DFT results

ordered W0.2Mo0.8 [Fmmm], (001) in-plane biaxial strain of +1%; DFT-PBE; longest distance from W to its first shell of neighbours: 2.772 Å; strain normal to the (001) plane: -0.867 %
W4S5Se3 [Cm], +2% biaxial strain in the (100) plane; PBE+D3(BJ); longest distance from W to its first shell of neighbours: 2.551 Å; strain normal to the (100) plane: -0.681 %
WMoS3Se [Cm], (100) in-plane biaxial strain of -2%; PBE+D3(BJ); longest distance from W to its first shell of neighbours: 2.518 Å; strain normal to the (100) plane: 0.702 %
WIrO4 [Pmmm], -0.5% strain applied along the [100] axis; DFT-PBE; longest distance from W to its first shell of neighbours: 2.060 Å